distorted-rutile niobium dioxide (1 0 0) (I41/a) by band alignment in G0W0 (on r2SCAN's bands) → ionisation energy by G0W0 5.02 eV, electron affinity by G0W0 at the most stable face 3.75 eV
Ta2SbO6F (1 1 0) (Imma) by band alignment in G0W0 (on r2SCAN's bands) (remark: the crystal distorts in a learned potential) → ionisation energy by G0W0 8.16 eV, electron affinity by G0W0 4.55 eV, margin for making hydrogen at pH 7 by G0W0 -0.53 eV, margin for making oxygen at pH 7 by G0W0 2.91 eV, limiting margin for splitting neutral water by G0W0 at the most stable face -0.53 eV
tetragonal barium peroxide (0 0 1) (I4/mmm) by band alignment in G0W0 (on r2SCAN's bands) → ionisation energy by G0W0 6.16 eV, electron affinity by G0W0 1.42 eV, barrier for holes from CdTe by G0W0 at the most stable face -0.14 eV, limiting barrier from CdTe by G0W0 -0.14 eV, barrier for electrons from CdTe by G0W0 at the most stable face 3.07 eV
strontium aluminate (0 0 1) (P21) by band alignment in G0W0 (on r2SCAN's bands) (remark: from the mean of two faces 1.4 eV apart; about 0.6 eV more on a face of like energy) → ionisation energy by G0W0 8.49 eV, electron affinity by G0W0 at the most stable face 1.08 eV
Mg2ZnO3 (P-3m1), (10-12) surface, atoms: as cut by band alignment in G0W0 (on r2SCAN's bands) → ionisation energy by G0W0 6.51 eV, electron affinity by G0W0 0.50 eV
AgZn3GaS5 (0 2 1) (P1) by band alignment in G0W0 (on r2SCAN's bands) (remark: a learned potential puts a cut that couldn't be used 0.08 J/m² lower) → ionisation energy by G0W0 7.11 eV, electron affinity by G0W0 at the most stable face 4.02 eV
Mg3MoO6 (11-20) (R-3) by band alignment in G0W0 (on r2SCAN's bands) (remark: edges about 0.5 eV higher on a face of like energy) → ionisation energy by G0W0 7.79 eV, electron affinity by G0W0 at the most stable face 3.45 eV
Tl2Hf(BO3)2 (0001) (R-3m) by band alignment in G0W0 (on r2SCAN's bands) → ionisation energy by G0W0 6.43 eV, electron affinity by G0W0 at the most stable face 0.87 eV
gallium(III) telluride (0 1 0) (Cc) by band alignment in G0W0 (on r2SCAN's bands) → ionisation energy by G0W0 5.68 eV, electron affinity by G0W0 4.22 eV, margin for making hydrogen at pH 7 by G0W0 -0.19 eV, margin for making oxygen at pH 7 by G0W0 0.43 eV, limiting margin for splitting neutral water by G0W0 at the most stable face -0.19 eV
TlLaTe4 (0 0 1) (P4/nbm) by band alignment in G0W0 (on r2SCAN's bands) → ionisation energy by G0W0 4.36 eV, electron affinity by G0W0 at the most stable face 3.49 eV
Ge3Si13 (0 1 -1) (P1) by G₀W₀@r2SCAN, with the vacuum from r2SCAN → ionisation energy by G0W0 5.57 eV, electron affinity by G0W0 4.32 eV
Zn3BeTe4 (1 1 0) (P-43m) by band alignment in G0W0 (on r2SCAN's bands) → ionisation energy by G0W0 6.30 eV, electron affinity by G0W0 3.14 eV
Bi3O2Se3 (0 0 1) (I4/mmm) by band alignment in G0W0 (on r2SCAN's bands) → ionisation energy by G0W0 5.75 eV, electron affinity by G0W0 4.72 eV, margin for making hydrogen at pH 7 by G0W0 -0.69 eV, margin for making oxygen at pH 7 by G0W0 0.49 eV, limiting margin for splitting neutral water by G0W0 at the most stable face -0.69 eV
GeAs4S8 (1 0 0) (F-43m) by band alignment in G0W0 (on r2SCAN's bands) → ionisation energy by G0W0 6.07 eV, electron affinity by G0W0 at the most stable face 4.59 eV
brownmillerite Sr2In2O5 (Ima2), (211) surface by band alignment in G0W0 (on r2SCAN's bands) (remark: from the mean of two unlike faces) → ionisation energy by G0W0 5.63 eV, electron affinity by G0W0 2.75 eV
rock salt lead polonide (1 0 0) by band alignment in G0W0 (on r2SCAN's bands) → ionisation energy by G0W0 5.25 eV, electron affinity by G0W0 4.52 eV, barrier for holes from InP by G0W0 at the most stable face -0.74 eV, limiting barrier from InP by G0W0 -0.74 eV, barrier for electrons from InP by G0W0 at the most stable face 0.02 eV